DFT results

1. (110)-oriented silicon in which every top surface atom carries one H atom, etch step (*Si)(*SiH)2SiH + CF2(g) → (*Si)(*SiH)SiH-CF2-*SiH (CF2 inserting into the Si-Si chain bond), lateral cell size: 1.25 nm²: transition-state theory on HSE06-D3(BJ)//r²SCAN+rVV10 with a CCSD(T) cluster correction (remark: r2SCAN+rVV10 missed its lab check on barriers) log10 of the reaction rate per free site in s⁻¹ from the gas phase at 1 Torr and 25 °C -12.1, log10 of the reaction rate per free site in s⁻¹ from the gas phase at 1 Torr and 250 °C -6.4, log10 of the reaction rate per free site in s⁻¹ from the gas phase at 1 Torr and 600 °C -3.2, log₁₀[k(25 °C)/s⁻¹] for reaction from the adsorbed complex -3.3